DFT results

Q: What does hybrid DFT (HSE06) give for CdBa₂Te₃ (No. 62)?
A: The calculated band gap is 2.2 eV.

Task: estimate the DFT (r2SCAN) result for CuSi₁₅B₈P₈ (No. 5).
Answer: average volume per atom 15 Å^3/atom

In the lab, HgAg2GeS4 (orthorhombic) shows a density of 5.629 g/cm³ (calculated from X-ray cell).
Task: estimate the DFT (r2SCAN) result for HgAg₂GeS₄ (No. 33).
Answer: ρ 5.53 g/cm^3, signed distance to the hull of all other phases (positive above) -9 meV per atom and E_coh 3.04 eV atom⁻¹

In the lab, MnWO4 (P2/c) shows a formation enthalpy of -2.254 eV/atom (monoclinic, 298 K).
Q: What does r2SCAN+U give for hübnerite (manganese(II) tungstate)?
A: The formation energy per atom is -2.3 eV atom⁻¹.

Q: What does DFT (r2SCAN) give for PbZr₃C (No. 62)?
A: The net spin moment is 0.0 Bohr magnetons per atom.

Task: estimate the DFT (r2SCAN) result for Cu₃₂C (No. 221) (no spin).
Answer: ρ 9.05 g/cm^3, E_coh 3.92 eV atom⁻¹ and electronic density of states at the Fermi level N(EF) 0.329 per eV per atom

Task: estimate the a search for hops corrected in HSE06 (with a learned potential, which alone relaxed some or all structures) result for GaBaN (No. 129) (ion: Cu, by: interstitial, directions: 1) (remark: here with no correction for the supercell's size).
Answer: HSE06 migration barrier of interstitial Cu along the lowest-energy path 0.968 eV

Task: estimate the DFT (r2SCAN) result for Sb₂SiTe₄ (No. 166).
Answer: net spin moment 0.0 Bohr magnetons per atom

Task: estimate the DFT (r2SCAN) result for Mg₂Ge₃O₈ (No. 12).
Answer: ρ 4.88 g/cm^3, signed distance to the hull of all other phases (positive above) 37 meV per atom and E_coh 5.10 eV atom⁻¹

Task: estimate the DFT (r2SCAN) result for Ta5Mo2 (I4/mmm).
Answer: elastic shear modulus 51 GPa and Young's modulus E 143 GPa

Q: What does DFT (r2SCAN) give for CuSr₂O₂Cl (No. 166)?
A: The compression modulus is 56 GPa.

Task: estimate the DFT (r2SCAN) result for the CdCu₂GeSe₂S₂(0 1 0) surface (No. 31).
Answer: valence band maximum below the vacuum level 5.2 eV

Task: estimate the PBE0 result for Be15FeO16 (Cm) (remark: the magnetic order is undecided).
Answer: net spin moment 0.1 Bohr magnetons per atom

Task: estimate the r2SCAN+rVV10 result for Ge₄AsTe₅ (No. 71).
Answer: net spin moment 0.0 Bohr magnetons per atom

Q: What does r2SCANh give for V₃RhIn₁₂O₂₈ (No. 1)?
A: The calculated band gap is 1.4 eV.

As measured, Pr2W2O9 (P21/c) has a density of 7.81 g/cm³ (X-ray density).
Task: estimate the hybrid DFT (HSE06) result for Pr2W2O9 (P21/c).
Answer: ρ 7.76 g/cm^3 and signed distance to the hull of all other phases (positive above) -5 meV per atom